Computed values

Q: What does r2SCAN on HSE06 geometries give for $\mathrm{V_{O}}$–$\mathrm{Y_{Al}}$ in α-Al$_2$O$_3$ (charge -1, spin 1/2, about C1 symmetry, nucleus: O with 3 Al at 1.80 to 1.92 Å and 1 Y at 2.27 Å, 2.27 Å from the atom with the most spin)?
A: The nuclear quadrupole coupling constant of ¹⁷O is 2.81 MHz and the site spin magnetisation (Voronoi-cell integration) is 0.042 electrons.

Q: What does r2SCAN on HSE06 geometries give for $\mathrm{Zr_{Hf}}$–$\mathrm{C_{O}}$ in monoclinic HfO$_2$ in P2$_1$/c, no. 14 (charge -1, spin 1/2, on the O site with 4 Hf at a mean 2.20 Å, about C1 symmetry, nucleus: O with 4 Hf at 2.13 to 2.28 Å, 2.66 Å from the atom with the most spin) (remark: this charge is never the stable one)?
A: The nuclear quadrupole coupling constant of ¹⁷O is -0.78 MHz and the site spin magnetisation (Voronoi-cell integration) is 0.028 electrons.

Q: What does r2SCAN on HSE06 geometries give for $\mathrm{Li_{Zr}}$ in monoclinic ZrO$_2$ (charge -2, spin 1/2, about C1 symmetry, nucleus: O with 3 Zr at 2.05 to 2.20 Å, 2.72 Å from the atom with the most spin) (remark: this charge is never the stable one; the sign means little, as η is near 1)?
A: The nuclear quadrupole coupling constant of ¹⁷O is -1.24 MHz.

Q: What does r2SCAN on HSE06 geometries give for Ni on Ti's site in anatase TiO2 in I41/amd (charge +2, spin 1, about C2 symmetry, nucleus: O with 3 Ti at 1.91 to 2.00 Å, 2.72 Å from the atom with the most spin, mean of 2 alike) (remark: a lower, rearranged state exists)?
A: The nuclear quadrupole coupling constant of ¹⁷O is -1.04 MHz and the site spin magnetisation (Voronoi-cell integration) is 0.045 electrons.